compound & space group & case & method & result & measured \\
\hline
cubic AgO$_3$Ta & Pm-3m & - & r²SCAN & bulk modulus 227 GPa & - \\
monoclinic Ca$_2$O$_{17}$P$_6$ & P2$_1$ & - & r2SCAN+rVV10 & density 2.92 g/cm³; energy above competing phases 1 meV/atom; cohesive energy 5.56 eV/atom & - \\
Pr2Cu5Al5 & Pmmm & - & r²SCAN & energy of formation -0.36 eV per atom & - \\
monoclinic Au$_2$BaSr$_2$ & P2$_1$/m & (10-1) surface plane & r²SCAN & work function 2.59 eV & - \\
hexagonal CuLaMg$_4$ & P-62m & (22-41) surface plane & r²SCAN & surface energy 0.96 J/m² & - \\
rhombohedral Cr$_3$N$_2$ & R-3c & (01-15) surface plane & r²SCAN & surface energy 1.82 J/m² & - \\
tetragonal ScYZn & P4/nmm & - & r2SCAN+rVV10 & volume 23.2 Å³ per atom & - \\
Ba2NdAlO5 & P21 & - & r²SCAN & electronic permittivity by r2SCAN 3.71 & - \\
orthorhombic Pt$_3$Sc$_2$Ti & Immm & - & r²SCAN & shear modulus 53 GPa; Young's modulus 143 GPa & - \\
orthorhombic O$_6$RbSe$_2$Y & Pnma & - & r²SCAN & net moment 0.00 μB per atom & - \\
orthorhombic AsTeY & Pnma & - & r2SCANh & energy of formation -1.40 eV per atom & - \\
triclinic SeTe & P1 & - & r2SCAN with independent particles and HSE06's gap, at long wavelengths & long-wave birefringence by independent particles 1.310; long-wave refractive index by independent particles 5.26 & SeTe (phase not stated): refractive index = 2.8 (film, at 550 nm) \\
orthorhombic BCaGaO$_4$ & Ccc2 & - & DD-RSH-CAM with spin-orbit coupling & theoretical band gap 8.35 eV & - \\
B2 CaTl & - & - & r2SCAN+rVV10 & net moment 0.00 μB per atom & - \\
Nd3Cu3Sb4 & I-43d & - & HSEsol & density 8.25 g/cm³; energy above competing phases -47 meV/atom & - \\
orthorhombic Bi$_2$SbZr$_3$ & Cmcm & (041) surface plane & r2SCAN+rVV10 & surface energy 1.17 J/m² & - \\
BaNb$_4$O$_5$F & P4/mmm & - & G0W0@r2SCAN & narrowing of the bands at the Fermi level by G0W0 from r2SCAN -1 %; occupied bandwidth by G0W0 from r2SCAN 9.93 eV; quasiparticle weight Z at the Fermi level by G0W0 from r2SCAN 0.66 & - \\
monoclinic Cu$_5$Li$_2$Zn$_5$ & C2/m & - & r²SCAN & resistivity at 300 K 5.8 μΩ cm & - \\
tetragonal CdO$_4$Rb$_2$Sn & I-4 & - & TASK & theoretical excess of the least direct gap over the band gap in TASK 0.00 eV & - \\
BaCuCl3 & P21/c & - & AMSET without the carriers' screening of phonons (r2SCAN's bands fitted to HSE06's, with spin-orbit coupling) & share of polar phonons in the pure crystal's scattering of electrons at 900 K 99 %; ratio of the best axis's peak power factor with electrons at 900 K by AMSET to the worst axis's at that doping 1.8; peak power factor with electrons at 900 K by AMSET along the best axis 0.6 μW/(cm K²); conductivity with 10¹⁹ electrons per cm³ at 900 K by AMSET 2 S/cm; mobility with 10¹⁹ electrons per cm³ at 900 K by AMSET 1 cm²/(V s) & - \\
tetragonal CaMn$_4$Si$_4$Tm$_3$ & P4mm & - & r²SCAN & energy of formation -0.61 eV per atom & - \\
triclinic CaLa$_2$O$_{12}$Sr$_2$Ti$_3$ & P1 & - & r²SCAN & volume 12.9 Å³ per atom & - \\
orthorhombic Ba$_2$NaO & Cmme & - & r2SCAN+rVV10 & density 2.93 g/cm³; energy above competing phases -7 meV/atom; cohesive energy 3.54 eV/atom; states at Fermi level 0.49 per eV per atom & - \\
trigonal Ag$_3$MgY$_2$ & P-3m1 & - & r²SCAN & energy of formation -0.29 eV per atom & - \\
Ba4Zn3Ga & Pmm2 & - & r2SCAN+rVV10 & volume 33.7 Å³ per atom & - \\
tetragonal Ba$_2$O$_8$Si$_2$Sn & P4bm & - & r2SCAN+U & density 4.91 g/cm³ & - \\
triclinic FeO$_5$SbSr & P-1 & - & r2SCAN+U & density 5.27 g/cm³; energy above competing phases 17 meV/atom & - \\
BaZnGaF7 & P21/c & gap: HSE06, wavelength: 589, thickness: 500 & r2SCAN with independent particles and HSE06's gap, at long wavelengths & long-wave refractive index by independent particles 1.505; long-wave birefringence by independent particles 0.012 & - \\
monoclinic ScSe$_3$Tl$_3$ & P2$_1$/m & - & r2SCAN+rVV10 & theoretical least direct gap 1.46 eV & - \\
Nd3InS6 & Pnnm & - & r2SCAN+rVV10 & volume 22.8 Å³ per atom & - \\
La2MgNiO6 & R-3 & - & r2SCAN+U+rVV10 & bulk modulus 174 GPa & - \\
monoclinic Al$_2$MgO$_4$ & P2$_1$/m & - & r²SCAN & energy of formation -3.15 eV per atom & Al2MgO4 (Fd-3m): formation enthalpy = -2299.1 kJ/mol (298.15 K, oxide melt solution calorimetry) \\